Calculated properties

Formula, Space group, Functional, Result
NpSc₂Li₃S₆, C2/m, r²SCAN, valence-band separation E_v1 − E_v2 within the VBM spin channel 0.03 eV
beta-AlBaF₅, -, HSE, calculated min. direct gap 9.67 eV; calculated E_g^SOC 9.67 eV
MnIn2SbO8, Cmmm, r²SCAN+U, density of states at the Fermi energy 0.17 per eV per atom
Nb₂Rb₃S₁₁, P2₁/c, r²SCAN+rVV10, mean Bader atomic volume of rubidium 28.3 Å³; mean Bader atomic volume of niobium 12.2 Å³; mean Bader atomic volume of sulfur 29.3 Å³